Computed values

- LiTl2CuSe4 (space group #82), (102)-oriented surface: DFT (r2SCAN) E_surf 0.4 J/m^2
- MgCrO4 (magnesium chromate) (space group #63), (111)-oriented surface, no spin: DFT (r2SCAN) E_surf 0.7 J/m^2
- Fe3Ir (space group #225), (311)-oriented surface: DFT (r2SCAN) E_surf 2.8 J/m^2
- NbWB (space group #63), (010)-oriented surface: DFT (r2SCAN) E_surf 3.3 J/m^2
- CdIn2S4 (cadmium indium sulfide) (space group #227), (100)-oriented surface: DFT (r2SCAN) E_surf 0.6 J/m^2
- UNi4Cu (space group #216), (100)-oriented surface: DFT (r2SCAN) E_surf 2.2 J/m^2
- GdHg5 (space group P-62m), (11-21) surface: DFT (r2SCAN) E_surf 0.5 J/m^2
- Eu3InO (space group #221), (210)-oriented surface: DFT (r2SCAN) E_surf 0.8 J/m^2
- inverse perovskite Ba3PbO (space group #221), (211)-oriented surface: r²SCAN+rVV10 E_surf 0.7 J/m^2
- NbWO5 (space group P-1), (2-10) surface: DFT (r2SCAN) E_surf 1.0 J/m^2
- DyRh2P2 (space group P4/nmm), (101) surface: DFT (r2SCAN) E_surf 1.2 J/m^2
- YZrMn4Ge4 (space group #123), (101)-oriented surface: DFT (r2SCAN) E_surf 1.2 J/m^2
- CaPt (space group #63), (101)-oriented surface: DFT (r2SCAN) E_surf 0.9 J/m^2
- Si2H2S3 (space group #114), (101)-oriented surface: r²SCAN+rVV10 E_surf 0.1 J/m^2
- Ti4TaGe3 (space group #140), (101)-oriented surface: DFT (r2SCAN) E_surf 1.9 J/m^2
- Ti3AlN (space group #63), (023)-oriented surface: DFT (r2SCAN) E_surf 2.2 J/m^2
- In2SnSe (space group #122), (001)-oriented surface: r²SCAN+rVV10 E_surf 0.6 J/m^2
- Sr4GeN4 (space group #15), (13-3)-oriented surface: DFT (r2SCAN) (remark: perhaps lowered by a distortion) E_surf 0.8 J/m^2
- VS2I2 (space group #2), (01-1)-oriented surface: r²SCAN+D4 E_surf 0.2 J/m^2
- SiSe2 (silicon diselenide) (space group #72), (110)-oriented surface: r²SCAN+rVV10 E_surf 0.1 J/m^2
- Ag2SnTe3 (space group #9), (110)-oriented surface: r²SCAN+rVV10 E_surf 0.4 J/m^2
- Ti2MoIr (space group #225), (211)-oriented surface: DFT (LDA) E_surf 3.1 J/m^2
- Cs12SrHg11Sb12Se36 (space group #8), (31-1)-oriented surface: DFT (r2SCAN) (remark: perhaps lowered by a distortion) E_surf 0.2 J/m^2
- Mg2Ni3Si (space group R-3m), (10-17) surface, no spin: DFT (r2SCAN) E_surf 2.0 J/m^2